Calculated properties

α-Al₂O₃ (R-3c), Hf dopant on an Al site next to a Hf dopant on an Al site, charge 0, spin 1, about Ci symmetry, nucleus: Al with 6 O at 1.84 to 2.01 Å, 3.57 Å from the atom with the most spin, mean of 2 alike; r2SCAN on HSE06 geometries (remark: the ground state is unsure; the isotropic part lacks core polarization); ²⁷Al Fermi contact coupling A_iso 6.71 MHz; ²⁷Al dipolar hyperfine coupling b (A_∥ = a_iso + 2b) 0.46 MHz
wurtzite AlN, Mo dopant on an Al site, charge +2, spin 1/2, about Cs symmetry, nucleus: Al with 4 N at 1.86 to 1.96 Å, 3.08 Å from the atom with the most spin, mean of 2 alike; r2SCAN on HSE06 geometries (remark: the isotropic part lacks core polarization); ²⁷Al Fermi contact coupling A_iso 25.3 MHz; ²⁷Al dipolar hyperfine coupling b (A_∥ = a_iso + 2b) 1.76 MHz
tetragonal rutile SnO₂, Al dopant on a Sn site next to an Al dopant on a Sn site, charge 0, spin 1, about C1 symmetry, nucleus: Al with 6 O at 1.84 to 2.12 Å, part of the defect, 2.12 Å from the atom with the most spin; DD-PBE0 on HSE06 geometries (remark: the isotropic part lacks core polarization); ²⁷Al Fermi contact coupling A_iso -12.6 MHz; ²⁷Al dipolar hyperfine coupling b (A_∥ = a_iso + 2b) -0.43 MHz
diamond cubic Si, Al substitutional next to a Te substitutional, charge 0, spin 1/2, about C3v symmetry, nucleus: Al with 3 Si at 2.40 Å and 1 Te at 2.69 Å, part of the defect, 4.27 Å from the atom with the most spin; DD-PBE0 on HSE06 geometries (remark: the cell is far too small for this state; the isotropic part lacks core polarization); ²⁷Al Fermi contact coupling A_iso 6.54 MHz; ²⁷Al dipolar hyperfine coupling b (A_∥ = a_iso + 2b) 1.34 MHz
β-Ga2O3 (C2/m), Al on Ga's site next to Li on Ga's site, charge 0, spin 1, on the Ga site with 4 O at a mean 1.84 Å and the Ga site with 6 O at a mean 2.00 Å, about C1 symmetry, nucleus: Al with 6 O at 1.88 to 1.99 Å, part of the defect, 3.65 Å from the atom with the most spin; DD-PBE0 on HSE06 geometries (remark: the isotropic part lacks core polarization); ²⁷Al Fermi contact coupling A_iso -9.73 MHz; ²⁷Al dipolar hyperfine coupling b (A_∥ = a_iso + 2b) 0.56 MHz